## Sr3CaPa2P6 in C2/m
r2SCAN+rVV10 shifted to the HSE06 gap results
index of refraction at 589 nm for light polarized perpendicular to the ab-plane: 3.60
refractive index at 589 nm for light polarized along a: 4.34
b-axis refractive index at 589 nm: 4.42

## Pd6SnTeS in I4mm
hybrid DFT (HSE06) results
computed E_gap: 0.00 eV